Formula, Symmetry, System, Theory, Result, experiment
Mn2LiF9, No. 150, -, r2SCAN, maximum local moment m_max 2.35 μ_B; μ_0M 0.00 T; energy advantage of parallel spin alignment over the best alternative arrangement -8 meV per magnetic atom, -
Fe14O19(OH)4·2H2O, No. 5, -, r2SCAN+U+rVV10, E_form -1.51 eV atom⁻¹, -
ZnMo2O5, P-1, -, r2SCAN, computed smallest direct gap 0.99 eV, -
V9Ti3MgO16, No. 166, -, r2SCAN+U, crystal density 4.72 g/cm^3; formation energy ΔE_cp relative to the most competing phases 13 meV/atom, -
ScBi3As4, Pmn21, -, r2SCAN+rVV10, total magnetic moment per atom 0.00 Bohr magnetons per atom, -
Cr2Se2S, No. 2, -, HSE06, computed smallest direct gap 0.68 eV, -
GaBi3Se6, No. 164, -, r2SCAN+rVV10, crystal density 6.77 g/cm^3; formation energy ΔE_cp relative to the most competing phases 93 meV/atom; cohesive energy 3.10 eV atom⁻¹, -
Al2Ti6N, No. 139, -, "PBEsol+DMFT at 600 K with a fixed double counting, paramagnetic", DMFT-calculated electronic gap of the paramagnet 0.0 eV; m*/m_band (DMFT) 1.30; Sommerfeld parameter γ per f.u. in dynamical mean-field theory (DMFT) 32.9 mJ/(mol K²); largest single-axis instantaneous local moment from dynamical mean-field theory 1.64 μ_B; largest long-lived local moment of the paramagnet along a single axis from dynamical mean-field theory 0.20 μ_B, -
Ga3La5Ba, No. 62, -, r2SCAN, cell volume per atom 33.3 Å^3/atom, -
sphalerite zinc telluride, -, -, HSE06, computed energy band gap 2.32 eV, band gap 2.2 eV (sphalerite)
IrMn3Si, No. 198, (201) face, r2SCAN, E_surf 1.94 J m⁻², -
Fe2CuO2F4, No. 136, transition: Néel, "HSE06 fit to orders, Monte Carlo", Néel point from a fit to magnetic orders with the HSE06 hybrid functional 207 K, -